First-principles data

MoSi2 (I4/mmm), substitutional La on the Si site (La_Si) by r2SCAN → Bader charge of La 0.86 e, magnetic moment of La 0 μB, relaxation volume 18.9 Å³, shortest La-Mo distance 2.49 Å, shortest La-Si distance 2.76 Å
an extra La atom in amorphous Mo2C, relaxed from the largest voids, mean over sites by r2SCAN (remark: a learned potential made the glass) → Bader charge of La (at the easiest hop's saddle) 1.00 e, Bader volume of La (at the easiest hop's saddle) 19.2 Å³, magnetic moment of La (at the easiest hop's saddle) 0 μB, distance from La to its nearest atom (at the easiest hop's saddle) 2.55 Å
RhSi (Pnma), La on Si's site by r2SCAN → Bader charge of La 1.31 e, magnetic moment of La 0 μB, relaxation volume 20.1 Å³, shortest La-Rh distance 2.56 Å, shortest La-Si distance 3.01 Å